Calculated properties

compound	system	theory	F–Al interatomic distance (2 closest Al neighbours) [angstrom]	radial force constant kr between F and each of its 2 nearest Al neighbours [eV/Å²]	d(F–Al) for the 3rd–4th nearest Al atoms [angstrom]	k_stretch(F–Al) for the 3rd–4th nearest Al [eV/Å²]
alpha-Al₂O₃	F substitutional on O, net charge +1 e	HSE06 hybrid DFT	1.94	1.3	2.18	-1.7